## FrCdCl3 in #194
HSE06 results
remark: doubtful: it includes the strain energy of another functional's geometry
E_f: -1.61 eV atom⁻¹

## CuHg2GaTeS3 in #1
PBEsol results
cell volume per atom: 23.5 Å3/atom

## SrCdBiF in #129, +2% uniaxial deformation along [110]
DSH results
calculated minimum direct energy gap: 1.051 eV

## AuInAt4 in #82, with the lattice vectors of AgInAt4
DD-RSH-CAM results
calculated minimum direct energy gap: 2.262 eV